Computed values

PET-OMAD-S+D3(BJ) (machine-learned potential) gives monoclinic Bi1 S6 Sb3 [Cm] a volume of 23.1 Å³ per atom. r2SCAN+D3(BJ) gives trigonal Cd2 Hg1 S4 Zn1 [P3m1] a theoretical smallest direct gap of 1.042 eV. GGA-PBEsol predicts that α-ThSi2-type LaSi2 [I41/amd] has a density of states within about 0.2 eV of the Fermi level of 0.545 states/eV per atom, a Drude plasma energy (mean over directions) of 5.291 eV, a Drude plasma energy (in the basal plane) of 5.275 eV, a Drude plasma energy (along c) of 5.324 eV, a resistivity times mean free path, ρλ (mean over directions) of 12.09 10⁻¹⁶ Ω m² and a resistivity times mean free path, ρλ (in the basal plane) of 12.34 10⁻¹⁶ Ω m². r2SCAN+rVV10 predicts that rhombohedral Ge1 Te1 [R-3m] has a density of states within about 0.2 eV of the Fermi level of 0.050 states/eV per atom. HSE06 predicts that tetragonal Ca2 Ga1 N1 Ru1 [P4/mmm] has an elastic constant C33 of 384.1 GPa, an elastic constant C44 of 54.72 GPa, a Poisson's ratio (Hill average) of 0.249, a longitudinal speed of sound in a polycrystal of 5.709 km/s, a transverse speed of sound in a polycrystal of 3.299 km/s and an elastic Debye temperature of 411.2 K. rVV10 predicts that rhombohedral Mg1 Te4 Y2 [R-3m] has a bulk modulus of 31 GPa. MACE-MPA-0 (machine-learned potential) predicts that tetragonal Ga1 Mn1 Sn1 [I4mm] (remark: not the ground state; doubtful: it relaxed to a cell whose proportions differ from the given one's by over 8%) has a volume of 18.7 Å³ per atom. AM05 predicts that monoclinic Cd2 Hg1 In3 S3 Sb3 [Cm] has a volume of 30.6 Å³ per atom.